Calculated properties

r2SCAN+rVV10 run on ZnO (11-20) with a HfH2 (101) overlayer (remark: this method failed a lab check: work of separation) finished: work of interfacial separation = 1.87 J m⁻²
r2SCAN+rVV10 run on P63mc CdS(11-20) on P3221 CaIr2P2(10-10) finished: work of interfacial separation = 1.29 J m⁻², minimum distance across the interface d_min = 2.36 Å, interfacial dipole shift = 1.54 eV
r2SCAN+rVV10 run on Sb (0001) with a RuO2 (110) overlayer finished: work of interfacial separation = 0.88 J m⁻², minimum distance across the interface d_min = 2.01 Å, Φ(RuO2) − Φ(Sb) = 1.21 eV
r2SCAN+rVV10 run on PbF2 (111) (fluorite type)–W (110) interface (remark: this method failed a lab check: a work of adhesion's change between two substrates) finished: work of separation (WoS) = 1.07 J m⁻², work of adhesion (limited to the metal's work of cohesion) = 1.07 J m⁻², Young's contact angle = 137 °